First-principles data

## substitutional H at the Pt site 4.0 Å below the Si-terminated PtSi(011) surface, axes b < a < c, H sits at the side of the vacancy, whose formation is included
BEEF-vdW on rescaled rev-vdW-DF2 geometries results
remark: the same calculation in rev-vdW-DF2 missed its lab check on pure metals
substitution energy (H taken from gaseous ½ H2, Pt returned to solid Pt): 2.35 eV

## amorphous multicomponent oxide with In, Ga and Zn cations in a mole ratio of 1:3:2, Ga atom (bonded to 6 O; to 5 O without the defect; 2.40 Å from the defect) at interstitial H (charge -1; as a hydroxyl; nearest metals Ga at 2.4 Å, Zn at 2.5 Å, In at 2.6 Å, Zn at 2.8 Å and Zn at 2.8 Å)
HSE06 on r2SCAN geometries results
remark: such values missed their lab check; a learned potential made the glass; metals trap two of the electrons, and in HSE06 such forms are almost never as stable as charge +1
quadrupole coupling C_Q of ⁷¹Ga: -13.2 MHz

## rutile GeO2 in P42/mnm, Er on Ge's site, in the growth that favours it most, with chemical potentials relative to the elements of -8.49 eV for Er and -3.25 eV for Ge
r2SCAN with HSE06 band edges + a polaron self-interaction correction results
remark: the guest's 4f shell is frozen; not checked against measurements
formation energy with Fermi level at valence band top (charge 0): 4.52 eV

## β-gallium oxide in C2/m, Fe–Zr complex (Fe<sub>Ga</sub>–Zr<sub>Ga</sub>), charge +1, spin 5/2, on the Ga site with 6 O at a mean 2.00 Å and the Ga site with 6 O at a mean 2.00 Å, about C1 symmetry, nucleus: O with 1 Ga at 1.85 Å, 1 Fe at 2.01 Å and 1 Zr at 2.01 Å, 2.01 Å from the atom with the most spin
HSE06 results
isotropic ¹⁷O hyperfine coupling a: -12.0 MHz
axial ¹⁷O hyperfine coupling b (A∥ = a + 2b): -2.16 MHz
quadrupole coupling eQVzz/h of ¹⁷O: -3.75 MHz
field-gradient asymmetry η: 0.45
net spin on the atom (in its Voronoi cell): 0.102 electrons
net s spin on the atom (in its PAW sphere): 0.007 electrons

## near-interface Si vacancy, SiO<sub>2</sub> on the polar faces of 4H SiC, model no. 4, 1.3 Å into the 4H-SiC from interface 2, the C face, (000-1), of 4H-SiC against SiO2, at a site bonded to 4 C, Fermi level at the VBM of 4H-SiC, against Si
HSE06 results
remark: one site in one model; the defect moves or rebonds away from this site; includes a wider rearrangement of the stack; not checked against measurements
formation energy (charge +2): 0.25 eV

## interstitial O near the interface of Al2O3 on GaN(0001), 5.9 Å into the GaN from interface 1, the Ga face, (0001), of GaN against Al2O3, bonded to 4 Ga at charge +2, bonded to 3 Ga + 1 N at charge 0
r2SCAN results
remark: one site in one model; includes a wider rearrangement of the stack; the defect moves or rebonds away from this site; the same calculation in HSE06 missed its lab check
transition level above valence band of GaN (+2/+1): 1.00 eV
transition level above valence band of GaN (+1/0): 1.07 eV

## aqueous cleavage of the Si-Si bond of SiH2(NH2)-SiH3 (a cluster model of silicon-rich nitride) by F⁻, 3 further explicit waters, etchant at 1 mol/L, associative path
ωB97M-V/C-PCM//B3LYP-D4 results
remark: this method missed its lab check
Gibbs energy barrier at 25 °C (largest rise from the reactants or any minimum reached first): 62.3 kJ/mol
log10 of the Eyring rate per bond in s⁻¹ (25 °C, 1 mol/L of etchant): 1.9

## Si(100)-(2×1):Cl with one Cl on each dimer atom, etch step (*Si)2(*SiCl)SiCl + Cl(g) → (*Si)(*SiCl)SiCl2 + *Si (Cl• breaking the Si-Si back bond; doped with P; P in place of a subsurface Si, two bonds from the site), 1.18 nm² cell
r2SCAN+rVV10 results
remark: the radical is already chemically bound; without the halogen atom's spin-orbit coupling
zero-point correction to the adsorption energy before reaction: 0.02 eV